Computed values

formula  space group  case  theory  remark  result
Ba$_5$O$_{21}$Si$_8$  C2/c, #15  barium diffusion via vacancies, ion charge: 2, path: the easiest  r2SCAN on a learned potential's paths  -  diffusion energy barrier 1.46 eV
GaSb  -  In migration by the interstitial mechanism, zinc-blende, charge +1  RPA+ on r2SCAN's orbitals  r2SCAN's gap at that k-point is only 0.25 eV in one structure, and the RPA is unsure at small gaps  migration energy for three-dimensional diffusion 1.35 eV
carborundum  -  Ta$_{\mathrm{i}}$ migration, 4H, neutral charge state, unpaired electrons: 1  RPA+ on HSE06's orbitals  The program warned of lost_moment; this method missed its lab check  diffusion barrier in the (0 0 1) plane 1.91 eV
aluminium arsenide  -  O$_{\mathrm{i}}$ migration, neutral charge state  RPA+ on r2SCAN's orbitals  The program warned of excitonic_instability at the lowest form or on the highest hop, so an electronic state may not be the lowest; r2SCAN's gap at that k-point is only 0.37 eV in one structure, and the RPA is unsure at small gaps  migration energy for three-dimensional diffusion 1.53 eV
aluminium oxide  -  Sb$_{\mathrm{i}}$ migration, corundum, 1- charge state  r²SCAN  In r2SCAN a form with the displaced host atom further from the guest, or the host further rearranged, lies up to 0.2 eV below the lowest compact form; this method missed its lab check  migration energy for three-dimensional diffusion 1.07 eV
stannic oxide  -  yttrium–vacancy pair moving on the tin sublattice, rutile, 5- charge state  HSE06  r2SCAN's barrier changed by -0.40 eV from the smaller supercell to the larger, so it may not be converged in the cell's size; The guest and the vacancy have formal charges of one sign, so they may repel, and be kept together only by the definition; r2SCAN's value in the smaller cell, where this and the later corrections are taken, differs from the larger cell's by 0.40 eV; this method missed its lab check  migration energy for three-dimensional diffusion 2.44 eV
indium(III) phosphide  -  Al$_{\mathrm{i}}$ migration, 3+ charge state  r²SCAN  -  migration energy for three-dimensional diffusion 1.63 eV
zirconium orthosilicate  I4$_1$/amd, #141  Co$_{\mathrm{i}}$ migration, zircon-type, 1+ charge state, unpaired electrons: 2  r²SCAN  By the program's test, r2SCAN's top is a crossing of two electronic states, and not a smooth saddle  E$_{mig}$ along [0 0 1] 0.64 eV; 3D migration energy E$_m$ (upper bound) 2.36 eV
lanthanum monogermanide  Pnma, #62  Ge$_{\mathrm{i}}$ migration, path: the easiest  r2SCAN on a learned potential's paths  -  diffusion energy barrier 0.53 eV
hafnium dioxide  -  As$_{\mathrm{i}}$ migration, monoclinic, 3+ charge state  RPA+ on HSE06's orbitals  this method missed its lab check  migration energy E$_m$ parallel to [1 0 1] 3.47 eV
wurtzite beryllia  -  Be$_{\mathrm{i}}$ migration, ion charge: 2, path: the easiest  r2SCAN on a learned potential's paths  -  diffusion energy barrier 0.35 eV
GeSi  F$\bar{4}$3m, #216  Pd$_{\mathrm{i}}$ migration, ordered zinc-blende, neutral charge state  r²SCAN  -  migration barrier in all three dimensions 0.32 eV
zinc(II) selenide  -  Mg$_{\mathrm{i}}$ migration, 2+ charge state  r²SCAN  -  migration barrier in all three dimensions 0.79 eV
C  -  Ni migration by the interstitial mechanism, diamond-cubic, charge 0  r²SCAN  -  migration energy for three-dimensional diffusion 0.42 eV
hafnium orthosilicate  -  Ag$_{\mathrm{i}}$ migration, zircon-type, neutral charge state, unpaired electrons: 1  CCSD(T) embedded in RPA+  The program warned of lost_moment; The region's orbitals weren't clearly set apart from the rest in both structures, so the two regions may not be alike; this method missed its lab check  migration energy E$_m$ parallel to [0 0 1] 0.05 eV
SrTiO3  -  Al migration by the interstitial mechanism, tetragonal, charge +3  CCSD(T) embedded in RPA+  this method missed its lab check  migration energy for three-dimensional diffusion 0.32 eV
GeO2  -  Pd migration by the interstitial mechanism, α-quartz, charge 0  HSE06  this method missed its lab check  migration energy E$_m$ parallel to [0 0 1] 0.37 eV
titania  P4$_2$/mnm, #136  Cl$_{\mathrm{i}}$ migration, rutile, 1- charge state  HSE06  r2SCAN's barrier changed by +0.42 eV from the smaller supercell to the larger, so it may not be converged in the cell's size; In r2SCAN another form that isn't compact lies up to 0.5 eV below the one that the barrier counts from  migration barrier in all three dimensions 1.44 eV
gallia  -  S$_{\mathrm{i}}$ migration, β-phase, neutral charge state  RPA+ on r2SCAN's orbitals  this method missed its lab check  migration energy E$_m$ parallel to [0 1 0] 0.36 eV
gallium(III) phosphide  -  Zn$_{\mathrm{i}}$ migration, neutral charge state  HSE06  -  migration energy for three-dimensional diffusion 1.17 eV
Al$_4$As$_3$Sb  P$\bar{4}$3m, #215  aluminum diffusion via vacancies, ion charge: 3, path: the easiest  HSE06 on a learned potential's paths  -  diffusion energy barrier 1.53 eV
zirconium oxide  -  H$_{\mathrm{i}}$ migration, monoclinic, 1+ charge state  RPA+ on r2SCAN's orbitals  this method missed its lab check  diffusion barrier in the (1 0 0) plane 0.52 eV
MgO  Fm-3m  Ge migration by the interstitial mechanism, rock-salt, charge +2  HSE06  -  migration barrier in all three dimensions 1.75 eV
gallium(III) nitride  -  H$_{\mathrm{i}}$ migration, 1+ charge state  RPA+ on HSE06's orbitals  this method missed its lab check  diffusion barrier in the (0 0 1) plane 1.03 eV